## P_In near the Al₂O₃/In-terminated InP(001) interface, 8.6 Å into the InP from interface 2, the lower cation-terminated (001) face of InP against Al2O3, at a site bonded to 4 P
HSE06 results
remark: one site in one model; shallow levels aren't counted; a stable charge may be missing
energetically favoured charge state with EF at the top of the InP valence band: 1 e
lowest-energy charge state with the Fermi level at the InP CBM: 0.00 e